| formula | space group | system | method | remark | result |
|---|---|---|---|---|---|
| ZrZnInAl | Pmmm | Ag substituting for In, 1 in 8 | WC | doubtful: it includes the strain energy of another functional's geometry | substitution energy -0.20 eV |
| rhombohedral BaNiSe₂O₈ | R3̄ | V_O⁰ (4-fold site), 36-atom supercell, elemental reference states | DFT-PBEsol | - | defect formation energy 1.36 eV |
| Y3Ge2 | P4/mbm | (101) surface, 5.5 Å film | DFT-r2SCAN | - | density of states within about 0.2 eV of the Fermi level 0.925 states/eV per atom |
| orthorhombic Ag₃TeSe₄(010) | Pmn2₁ | 14.5 Å thick film | r2SCAN+SOC | - | work function 5.57 eV |
| orthorhombic Mg₂LaY₂(001) | Cmcm | 8.2 Å thick film | DFT-PBEsol | - | work function 3.42 eV |
| Sr3CaSn4O12 | Pm | neutral O vacancy (site 2 of 8), 40-atom cell, from the pure elements | DFT-PBEsol | - | defect formation energy 4.26 eV |
| CsCl-type IrAl | - | Ni_Ir, 1/16 substitution | r2SCAN-L | doubtful | density of states within about 0.4 eV of the Fermi level 0.299 states/eV per atom |
| tetragonal Sc₆Al₂CN | I4/mmm | - | AM05 | - | density of states within about 0.4 eV of the Fermi level 0.366 states/eV per atom |